Calculated properties

* Co2MoRu3 (P-6m2): DFT-PBEsol (remark: without LO-TO splitting) highest zone-center phonon 286 cm-1
* As3Ba3In2P (C2), P = 1 GPa: PET-OMat-S (machine-learned potential) (remark: without LO-TO splitting) highest zone-center phonon 285 cm-1
* HfMoS4 (R3m): rVV10 (remark: without LO-TO splitting) highest zone-center phonon 406 cm-1
* AuGe2La (R-3m): DFT (r2SCAN) (remark: without LO-TO splitting) highest zone-center phonon 182 cm-1
* RhVZn (P4/nmm), (001) in-plane biaxial strain of -3%: hybrid DFT (HSE06) (remark: without LO-TO splitting) highest zone-center phonon 378 cm-1
* CsMg4Sb3 (P4/mmm), P = 2 GPa: DFT (r2SCAN) (remark: without LO-TO splitting) highest zone-center phonon 289 cm-1
* InAl3Sb2P2 (P3m1), +1.5% uniaxial strain along [1-100]: DFT (LDA) (remark: without LO-TO splitting) highest zone-center phonon 424 cm-1
* Hf2SSe5Zr (Cm): rVV10 (remark: without LO-TO splitting) highest zone-center phonon 278 cm-1
* ScTiP2 (R-3m), at 5 GPa: DFT-PBEsol (remark: without LO-TO splitting) highest zone-center phonon 404 cm-1
* ordered In0.75Ga0.25P0.5Sb0.5 (Cm), P = 3 GPa: SG4 (remark: without LO-TO splitting) highest zone-center phonon 338 cm-1
* TaV3P2 (I4mm): hybrid DFT (HSE06) (remark: without LO-TO splitting) highest zone-center phonon 459 cm-1
* GeSb4Se7 (P-3m1), shear strain of +4.5% between the [1-100] and [0001] directions: optPBE-vdW (remark: without LO-TO splitting) highest zone-center phonon 199 cm-1